Computed values

potassium hexafluorogallate (K₃GaF₆) in I4/m was studied in DFT-HSE06, where its theoretical density equals 3.027 g/cc, its mean nearest-neighbour (NN) spacing equals 2.133 Å, its a equals 6.100 Å, its cell parameter along the c axis equals 8.876 Å and its mean Ga-site bond distance (CN = 6) equals 1.903 Å.